Calculated properties

Q: What does optB88-vdW//rev-vdW-DF2 give for the reaction RuF5* → RuF4* + F* on Ru(0001) precovered with 5.9 CH3 per nm² (1.02 nm² cell) (remark: the same calculation in rev-vdW-DF2 missed its lab check on clean surfaces' barriers)?
A: The forward activation barrier from the adsorbed reactant is 0.64 eV, the TS energy vs. gas-phase reactant is -4.01 eV and the transition-state destabilisation relative to the clean surface, both energies referenced to the gas (positive = less stable) is 0.22 eV.

Q: What does rev-vdW-DF2 give for the reaction Rh(Me-amd)(CO)2* → Rh(Me-amd)(CO)* + CO* on Rh(111) precovered with 1.9 Me-amd per nm² (1.57 nm² cell, Me-amd: N,N'-dimethylacetamidinate) (remark: this method missed its lab check on clean surfaces' barriers)?
A: The forward activation barrier from the adsorbed reactant is 0.40 eV and the TS energy vs. gas-phase reactant is -2.96 eV.

Task: estimate the optB88-vdW//rev-vdW-DF2 result for the MoCl4* → MoCl3* + Cl* step on Si-terminated Mo3Si(110) at a N(CH3)2 precoverage of 3.7 nm⁻² (A = 1.35 nm²) (remark: the same calculation in rev-vdW-DF2 missed its lab check on clean surfaces' barriers; the layer rearranges into a higher form than its reference, and a lower one may exist; the search may have missed a lower arrangement of the layer).
Answer: forward activation barrier from the adsorbed reactant 0.56 eV, TS energy vs. gas-phase reactant -2.21 eV and transition-state destabilisation relative to the clean surface, both energies referenced to the gas (positive = less stable) 0.83 eV

Q: What does optB88-vdW//rev-vdW-DF2 give for the reaction Ir(Me-amd)(CO)2* → Ir(Me-amd)(CO)* + CO* on Ir(111) precovered with 5.6 NH per nm² (1.61 nm² cell, Me-amd: N,N'-dimethylacetamidinate) (remark: the same calculation in rev-vdW-DF2 missed its lab check on clean surfaces' barriers; the layer has a lower arrangement that the search missed; the saddle has no imaginary mode on a rigid slab; the layer rearranges into a higher form than its reference, and a lower one may exist; the search may have missed a lower arrangement of the layer)?
A: The forward activation barrier from the adsorbed reactant is 0.63 eV, the TS energy vs. gas-phase reactant is -1.81 eV and the transition-state destabilisation relative to the clean surface, both energies referenced to the gas (positive = less stable) is 1.40 eV.